Simulation summary

La2GaAl5 (Amm2), (010) surface, 9.9 Å film by HSEsol+SOC (remark: doubtful) → N(E) within ~0.2 eV of E_F 0.446 states/eV per atom